Simulation summary

* outward diffusion of N at the Cu(100) surface, the most weakly bound atom of an adsorbed layer of 5.1 N atoms/nm² (3 per cell), with the others left on the surface, from its most stable site 2.15 to 4.3 Å deep to that up to 2.15 Å deep: BEEF-vdW + harmonic transition-state theory on rescaled rev-vdW-DF2 geometries and vibrations (remark: not checked against measurements) common logarithm of the first-order rate constant (s⁻¹) at 200 °C 3.0, common logarithm of the first-order rate constant (s⁻¹) at 300 °C 4.8, common logarithm of the first-order rate constant (s⁻¹) at 400 °C 6.0
* adsorbate-free Ir(111), surface Ir atom (bonded to 9 Ir, and to Cl of the adsorbate; 0.1 Å above the adsorbate-free surface's top heavy atom; one of 2 alike) beside intact adsorbed NbCl5, surface coverage 0.98 nm⁻²: r2SCAN on r2SCAN+rVV10 geometries ground-state partial charge on Ir from Bader analysis 0.10 e, Bader charge of Ir with the core hole (hole charge included) -0.07 e
* amorphous-phase InGaZnO₄ with a clean, unfunctionalized surface, etch step *InCl + HCl(g) → *InCl-Cl + H (on 1 O) (HCl splitting its H-Cl bond; once the site has reacted with 1 HCl), reactant geometry around one In of the site: r(In-O) = 1.96, 2.01, 2.13, 2.22 Å, in-plane cell area 1.16 nm²: r2SCAN+rVV10 (remark: one patch of a glass that a learned potential made; the reference surface relaxed to a lower form; the site starts with other ligands than the equation's; charges from the smooth valence density) Bader charge summed over all atoms from the incoming gas in the adsorbed-product configuration 0.02 e
* the reaction Cu(cod)* → Cu(cyclo[CCH2CH2CHCHCH2CH2CH])* + H* on Al/Cu-terminated θ-CuAl2(101), cod: 1,5-cyclooctadiene: RPBE//rev-vdW-DF2 (remark: this method puts whole depositions too far uphill) ΔE_rxn (species adsorbed separately) 0.23 eV
* reaction Ru(cyclo[C(CH2CH2)CHCHCHCH])(EtCp)* → Ru(EtCp)* + cyclo[C(CH2CH2)CHCHCHCH]* on Al/Ru-terminated RuAl(110): r2SCAN+rVV10//rev-vdW-DF2 (remark: the same calculation in rev-vdW-DF2 missed its lab check; an adsorbate's ring lies on the surface, and has nearly left its metal; the slab's lower magnetic state isn't used) barrier height from the adsorbed reactant to the transition state 0.68 eV
* amorphous SiO₂ slab bearing 4.1 OH per square nanometer of surface, band of the bend of OH bonded to Hf and Si (the lower in wavenumber of 2 such; one mode per cell) at the reacting site after the step (O)2HfCl2* + H2O → (O)2HfCl(OH)* + HCl (earlier: HfCl4 binds at O-H and loses Cl as HCl, then the grafted group loses Cl as HCl to another O-H), 1.5 nm² supercell: HSE06-D3(BJ) (remark: such values missed their lab check in r2SCAN+rVV10; one small patch, and a learned potential made the glass; the product may have lower forms; less sure, as it couples to atoms that were held) ω_harm 507 cm-1
* amorphous indium-zinc oxide (2:1 In:Zn), In atom (bonded to 5 O; to 6 O without the defect; 2.37 Å from the defect) at an O vacancy holding one H (charge +1; as H on metal; the missing O was bonded to 4 In; nearest metals In at 2.1 Å, In at 2.2 Å, In at 2.4 Å, In at 2.8 Å and Zn at 3.7 Å): LAK on r2SCAN geometries (remark: such values missed their lab check, which had only other elements; a learned potential made the glass; the structure isn't a minimum in HSE06) ¹¹⁵In quadrupolar coupling constant C_Q -157 MHz
* the aqueous cleavage of the Si-N bond of Si(OH)F2-NHSiH3 (a cluster model of silicon nitride) by H3PO4 with H3O⁺, 3 further explicit waters, etchant at 1 mol/L, its parts already together, an alternative to the lowest path found, associative path: LC-ωPBE-D3(BJ)/SMD//B3LYP-D4 (remark: this method missed its lab check; rough, as a constrained structure stands in for a saddle; ωB97M-V's Si-N barriers are far below those from measured etch rates) maximum Gibbs energy rise from the reactants or any minimum to a later transition state at 25 °C 53.7 kJ/mol
* bare (100) surface of TiN, ordered monolayer of the carboxylic acid C7HF5O2 (R-COOH → RCOO* + ½ H2, R = pentafluorophenyl), packing density 3.2 molecules/nm², 2 per supercell: BEEF-vdW on rev-vdW-DF2 geometries (remark: this kind of calculation missed its lab check; such changes were mostly too negative) work function difference (coated minus uncoated) 1.43 eV
* PF₃ adsorbed on Ni-terminated δ-Ni₂Si(100) (axes b < a < c) precovered with 15.3 Si per nm², 1.05 nm² surface supercell: optB88-vdW//rev-vdW-DF2 (remark: the same calculation in rev-vdW-DF2 missed its lab check on clean surfaces; it binds differently on the clean surface) adsorption energy relative to that on the clean surface (positive = destabilized) 1.23 eV
* wurtzite AlN, Ti_{Al}–Zr_{Al} center, charge state -2: r2SCAN (remark: such values missed their lab check) N 1s XPS binding energy shift from the pristine host (initial-state approximation, one atom 4.1 Å away from the defect center) -0.38 eV
* a single Ag adatom on bare wurtzite ZnO(10-10): transition-state theory on r2SCAN+rVV10 (remark: this method missed its lab check on barriers; the program warned about an electronic state; only a scale, as the barrier is under 3 kT) k_hop per path along the easiest direction (T = 25 °C) 1e+11 s⁻¹, k_hop per path along the easiest direction (T = 100 °C) 1.6e+11 s⁻¹, k_hop per path along the easiest direction (T = 250 °C) 2.7e+11 s⁻¹, k_hop per path along the easiest direction (T = 400 °C) 3.7e+11 s⁻¹
* β-Si₃N₄(101̄0) surface with 4.5 NH₂ and 4.5 NH groups per nm², surface N atom (bonded to 2 H and Si, and to Zn of the adsorbate; donating 2 H bonds to N; level with the adsorbate-free surface's top heavy atom) beside intact adsorbed ZnEt2, surface coverage 0.76 nm⁻²: r2SCAN ΔSCF on r2SCAN+rVV10 geometries (remark: its lab check passed, but had no case like this) E_B(N 1s) (adsorbate-free surface E_vac = 0, calibrated to one experimental line) 402.39 eV, XPS chemical shift of N 1s from the substrate component 1.04 eV, N 1s core-level shift excluding final-state screening, relative to the same line of the substrate 0.49 eV, final-state contribution to the N 1s core-level shift relative to the substrate peak 0.55 eV
* Mo3Si [Pm-3n], free-standing 0.59 nm diameter [111] nanowire, 16 atoms per repeat, as Mo12Si4: r2SCAN (remark: magnetic here, unlike the bulk, perhaps spuriously) average change in bond distances from the unrelaxed bulk cut to the optimized geometry -4.5 %, maximum wire width measured from nucleus to nucleus 4.9 Å
* HfZrO4 [Pc], W on Hf's site, polar orthorhombic phase, Hf and Zr in alternate (001) planes, charge -1, spin 3/2, about C1 symmetry, nucleus: Hf with 7 O at 2.04 to 2.24 Å, 3.42 Å from the atom with the most spin: DD-PBE0 on HSE06 geometries (remark: hardly checked against measurements for such a metal; the isotropic part lacks core polarization) isotropic component of the ¹⁷⁷Hf hyperfine tensor 4.42 MHz, ¹⁷⁷Hf anisotropic hyperfine parameter b (A∥ = a + 2b) 0.19 MHz
* amorphous HfOF₂ (a-HfOF₂), reaction Hf(CO)2* + 4 F* → Hf vacancy + HfF4(CO)2(g) at a top Hf atom (originally bonded to 6 F), surface unit cell of 1.39 nm²: ωB97M-V//r2SCAN+rVV10 (remark: not checked against measurements; a state may be metastable; one site of one small amorphous model) desorption energy (E_des) of the etch product 3.22 eV
* bare CoSi2(111), ending in a Si-Co-Si trilayer, O atom (bonded to 2 Si and Co of the surface) of reacted RuO4 (split into O3Ru (on Co and Si) and O (on Co and Si)), coverage 0.91 per nm²: r2SCAN ΔSCF on r2SCAN+rVV10 geometries (remark: not checked against measurements; other products may be lower) BE(O 1s) + Φ(adsorbate-free surface) − BE(O 1s, O bonded to Ru in RuO₄ gas) -3.38 eV, O 1s BE shift, initial-state part (adsorbate-free surface WF added, reference: O bonded to Ru in gas-phase RuO₄) -1.21 eV, electronic relaxation part of the work-function-corrected oxygen 1s XPS shift vs. O attached to Ru in RuO₄ vapour (Φ of the adsorbate-free surface added) -2.17 eV
* the gas-phase reaction MoH2Cp2 + Si(OOH)(OSiH3)3 → MoH(OOSi(OSiH3)3)Cp2 + H2, second reactant: a molecular model of a hydroperoxide; surface modeled: silica: ωB97M-V//ωB97X-D3(BJ) (remark: not checked against measurements) Δ_rH(298 K) -42.3 kJ/mol, reaction free energy ΔG at 100 °C and 1 bar -6.4 kJ/mol, reaction free energy ΔG at 200 °C and 1 bar 3.5 kJ/mol, reaction free energy ΔG at 300 °C and 1 bar 13.1 kJ/mol, reaction free energy ΔG at 400 °C and 1 bar 22.6 kJ/mol
* bare W(110), band of the antisymmetric C-H stretch of CH3 bonded to N (mixed with the C-H stretch of CH3 bonded to Si and W; 2 modes per cell) at the reacting site after the step SiMe3(NMe2) → SiMe3* + NMe2*, 1.1 nm² cell: r2SCAN+rVV10 (remark: not checked against measurements; the product may have lower forms) infrared intensity per cell for polarization perpendicular to the surface 3.7 km/mol
* amorphous In-Ga-Zn-O (In:Ga:Zn = 1:3:6), Ga atom (neighbours O at 1.86, 1.86, 1.87 and 1.90 Å; nearest metal Zn at 2.76 Å; 1.98 Å from the defect) at an O vacancy (charge +2; the missing O was bonded to 2 Ga and 1 Zn; nearest metals Ga at 2.0 Å, Zn at 2.5 Å, Zn at 3.1 Å, Ga at 3.2 Å and Zn at 3.4 Å): r2SCAN (remark: not checked against measurements; a learned potential made the glass; includes a lasting rearrangement of the glass; without the cell's charged background, about 0.2 eV higher per unit of positive charge; with the core hole its sign may differ) initial-state Ga 1s core-level shift (CLS) from the mean Ga binding energy in the defect-free film 0.61 eV, Ga 1s BE shift (initial state only, same atom, defective minus pristine) 0.83 eV
* interstitial N at the coincidence interface of B20 CoSi(001) with two sheets of graphene, one solute atom per 0.77 nm², matched at 4:15 surface cells, rotated by 15°, graphene strained by 0.8% and -3%: RPBE+D4 (remark: not checked against measurements; an idealized interface, with no sites tried inside the graphene; the interface was relaxed in a higher electronic state) interstitial segregation energy from bulk CoSi at the lowest-energy segregation site (negative if exothermic) -2.93 eV
* P-site-doped BP (F-43m) with 6.7×10²⁰ Si atoms per cm³ (1.56% of that sublattice), neutral dopants on a regular lattice, r2SCAN cell of the dopant-free crystal, SOC off: LAK on r2SCAN geometries (remark: the same calculation in HSE06 missed its lab check) calculated ΔE_g (undoped host, same hole density, jellium background) 0.010 eV, optical effective mass m*_opt of the dopant-free host with as many holes and a uniform neutralizing background 0.399 mₑ, unscreened plasma energy of the undoped host at the same hole concentration with a jellium background 1.52 eV
* amorphous gallium-zinc oxide (1:1 Ga:Zn), Zn atom (neighbours O at 1.97, 2.05, 2.17 and 2.49 Å; H at 1.63 Å; nearest metal Ga at 2.90 Å; 1.63 Å from the defect) at an O vacancy with one H 2.5 Å away (charge -1; as H on metal; the missing O was bonded to 1 Ga and 2 Zn; the metals nearest to the vacant site are Ga at 1.6 Å, Zn at 1.7 Å, Zn at 2.2 Å, Ga at 2.9 Å and Ga at 3.3 Å): r2SCAN (remark: not checked against measurements; a learned potential made the glass; metals trap two of the electrons; without the cell's charged background, about 0.2 eV higher per unit of positive charge; with the core hole its sign may differ) initial-state Zn 1s core-level shift (CLS) from the mean Zn binding energy in the defect-free film 0.33 eV, Zn 1s BE shift (initial state only, same atom, defective minus pristine) 0.29 eV
* freestanding Hf₀.₅Zr₀.₅O₂ membrane with (100) faces and 6 cation layers, derived from the polar oIII polymorph (Pca2_1), polar axis c, Hf and Zr in alternating planes, 1×2 cell, bare, doped with 2 In for Hf and 1 O vacancy per 51 Å² cell, dopants in the outermost cation layer at the face with the lower vacuum level before doping: r2SCAN on r2SCAN+rVV10 geometries (remark: not checked against measurements; the doped film is only metastable) solution energy per In, taking up bixbyite In₂O₃ and giving off monoclinic HfO₂ 0.197 eV per In, change in vacuum level difference upon doping (initially higher-E_vac face minus initially lower-E_vac face) 0.17 eV
* adsorbate-free Co(0001), C atom (bonded to 3 H and Pt; one of 3 alike) of intact adsorbed Pt(MeCp)Me3, surface coverage 1.19 nm⁻²: RPBE ΔSCF on r2SCAN+rVV10 geometries (remark: its lab check passed, but had no case like this; at best metastable, as a reacted form is lower; the hole is probably overscreened in this small cell; a charge-transfer final state, so the main line may lie higher) C 1s binding energy (referenced to the Fermi level, calibrated to one measured line) 284.29 eV
* monoclinic HfO₂, Ba_{Hf}–Sn_{Hf} center, charge -1, spin 1/2, about C1 symmetry, nucleus: Hf with 7 O at 1.98 to 2.34 Å, 2.23 Å from the atom with the most spin: DD-PBE0 on HSE06 geometries (remark: the isotropic part lacks core polarization) isotropic component of the ¹⁷⁷Hf hyperfine tensor -19.9 MHz, ¹⁷⁷Hf anisotropic hyperfine parameter b (A∥ = a + 2b) -0.62 MHz
* amorphous In-Ga-Zn oxide (In:Ga:Zn = 1:1:2), O atom (bonded to 1 Ga and 2 Zn at 1.81 to 1.94 Å), defect-free, quenched sample 7: HSE06 on r2SCAN geometries (remark: such values missed their lab check; a learned potential made the glass) ¹⁷O quadrupolar coupling constant C_Q 5.01 MHz
* aqueous [RuBr2(H2O)4]⁺, octahedral, doublet: B3LYP-D4/C-PCM with no outer waters harmonic frequency of the highest-energy normal mode 3791 cm-1
* tetragonal HfSiO₄ [No. 141], interstitial K diffusion, path: the lowest for long-range travel along one line, charge +1: r2SCAN (remark: not checked against measurements) diffusion energy barrier 0.05 eV, pressure derivative of the migration barrier, dE_m/dP 0.7 Å^3, rate of change of the diffusion barrier with equibiaxial tensile strain in the (001) plane -21 meV/%, lowest (signed) strain coefficient of the migration energy among orientations, under uniaxial tension along [100] -12 meV/%, highest change in migration barrier per unit tensile strain over all orientations, uniaxial stress along [100] -8 meV/%
* Ga_As substitutional defect near the Al₂O₃/In₀.₅Ga₀.₅As(110) interface, distance into In₀.₅Ga₀.₅As from interface 2 of 9.1 Å, interface 2 being the lower (110) face of In₀.₅Ga₀.₅As against Al₂O₃, neighbours 2 Ga + 2 In: HISS (remark: one site in one model; the same calculation in HSE06 missed its lab check) thermodynamic charge transition level ε(+1/0) referenced to the In₀.₅Ga₀.₅As valence band maximum 0.04 eV, thermodynamic charge transition level ε(0/-1) referenced to the In₀.₅Ga₀.₅As valence band maximum 0.50 eV, thermodynamic charge transition level ε(-1/-2) referenced to the In₀.₅Ga₀.₅As valence band maximum 0.76 eV
* fluorite CaF₂, O_{F}–Fᵢ center, trigonal C_3v center, charge q = -1: HSE06 at r2SCAN's lattice oxygen–fluorine bond distance in the defect center 2.162 Å
* Ge-substituted wurtzite ZnO (cation-site fraction 4.17%) with compensating cation vacancies (cation-site fraction 4.17%), zero pressure, single Zn₄₄Ge₂O₄₈ SQS realization, uniform (no nucleation or domain walls) switching through the layered hexagonal structure: r2SCAN (remark: not checked against measurements) polarisation switching barrier 90.6 meV per formula unit, energy of the switched state referenced to the as-built state, dopants staying on the same sites 0.0 meV per formula unit, P_sp (half the switching charge along c) 84.2 μC/cm²